At the transition-state theory on HSE06-D3(BJ)//r2SCAN+rVV10 level, the reaction [C8H17O3P]H* + Hf(NMe2)4 → [C8H17O3P]Hf(NMe2)3* + HNMe2 (Hf(NMe2)4 = tetrakis(dimethylamido)hafnium) at a full inhibitor layer of octylphosphonic acid (bound by OctPO3H2 + OH* → PC8H18O3* + H2O; 4.1 per nm²) on amorphous SiO2 with 4.1 OH per nm² (1.45 nm² cell, gas at 10 Pa) (remark: not checked against measurements; a product has no bond to the surface, and might desorb; one patch of a glass that a learned potential made; the slab has a lower form; with estimated vibrations) shows a lg(k_rev/s⁻¹), T = 250 °C of 12.1.